DFT results

Q: What does r²SCAN give for a regular C-C bond with added 2 H near the interface of SiO2 on the polar faces of 4H-SiC (model 4) (1.1 Å into the 4H-SiC from interface 1, the Si face, (0001), of 4H-SiC against SiO2) (remark: one site in one model; one charge is only metastable; the defect moves or rebonds away from this site; the same calculation in HSE06 missed its lab check)?
A: The transition level above valence band of 4H-SiC (+2/0) is -0.01 eV, the transition level above valence band of 4H-SiC (+1/0) is -0.60 eV, the transition level above valence band of 4H-SiC (0/-1) is 3.93 eV and the transition level above valence band of 4H-SiC (0/-2) is 3.07 eV.